Simulation summary

According to r²SCAN+SOC, CaHgI2 (space group R-3m, No. 166) has a harmonic average of the effective mass of holes over crystal directions of 2.415 mₑ. According to optB88-vdW, ordered HfSe1.25S0.75 (space group Pm, No. 6) has a theoretical E_gap of 0.40 eV. According to rMS-RPBEl, the (010) surface of TlCdSb (space group Pnma) (7.4 Å film) has an ionization potential of 4.00 eV. At the GGA-PBEsol level, a Nb substitutional on Ta in Ta2Pd3 (space group I4/mmm, No. 139) (on 1 of 10 sublattice sites) shows a N(E) within ~0.4 eV of EF of 0.682 states/eV per atom. According to WC, Sb substituting for Si in Cu2ZnSiS4 (space group Pmn21) (1 in 4) (remark: doubtful: it includes the strain energy of another functional's geometry) has a substitution energy E_sub of 2.58 eV. At the WC level, the (100) surface of ScZrTaO6 (space group P42nm, No. 102) (thickness t = 4.8 Å) shows a CBM depth below vacuum of 3.63 eV. At the HISS+SOC level, the (010) surface of RbK2SnSb3 (space group Cm) (8.6 Å film) shows a theoretical smallest direct gap of 0.393 eV. According to GGA-PBEsol, a neutral missing W atom in TiNbWN3 (space group P-6, No. 174) (36-site supercell, all Δμ = 0 relative to the elemental phases) has an energy of formation of 2.68 eV. According to SG4, the (110) surface of Sc3In2Te6 (space group C2/m, No. 12) (thickness t = 17.8 Å) has a work function Φ of 4.60 eV. At the MS0 level, the (110) surface of Fr4HfTe4 (space group I-42m, No. 121) (thickness t = 5.5 Å) shows a theoretical smallest direct gap of 2.161 eV. According to r2SCAN meta-GGA, a Si substitutional on Al in V3W2Al (space group P4/mmm, No. 123) (on 1 of 4 sublattice sites) (remark: doubtful: the average over energy may be far from the value at the Fermi level itself, and can even change the other way) has a N(E) within ~0.4 eV of EF of 0.743 states/eV per atom. According to GGA-PBEsol, a Se substitutional on O (2-fold site) in MgVO3 (space group Cmcm, No. 63) (on 1 of 18 sublattice sites) has a theoretical gap between the highest occupied and lowest unoccupied levels of 0.490 eV. At the DFT-LDA level, a W substitutional on Cu in L12 AuCu3 (on 1 of 24 sublattice sites) (remark: doubtful: it includes the strain energy of another functional's geometry) shows a substitution energy E_sub of 2.18 eV. At the GGA-PBEsol level, the (110) surface of ordered HgSe0.5Te0.5 (space group I-42d, No. 122) (thickness t = 4.5 Å) shows a specific surface energy of 0.15 J/m2. At the r²SCAN+rVV10 level, a sheet of NiTa2S6 (space group C2/m) (2 layers) shows a work function Φ of 5.72 eV. According to r2SCAN meta-GGA, a neutral Sc-on-P antisite in Sc2Rh5P2 (space group P4/mmm) (36-atom cell, from the pure elements) has an energy of formation of 2.69 eV.